First-principles data

crystal; space group; theory; result
Sr2CdWO6; P21/c; DFT (r2SCAN); theoretical least direct gap 3.72 eV
InTiO3; P-31m; r2SCAN with independent particles and G0W0's gap, at 315 nm; "birefringence at 315 nm, if that lies below the direct gap 0.204; refractive index at 315 nm, if that lies below the direct gap 2.41"
B4P4N4Se3; P3; r2SCAN with independent particles and HSE06's gap; "electronic permittivity by independent particles 3.54; Abbe number 16.4; spread of the onset of absorption between polarisations 0.27 eV; limiting solar efficiency of a film 500 nm thick 2.5 %; absorption coefficient at 589 nm 0.00 per μm"
orthorhombic BrO2Ta; Cmcm, #63; HSE06+D3; formation energy -2.3 eV per atom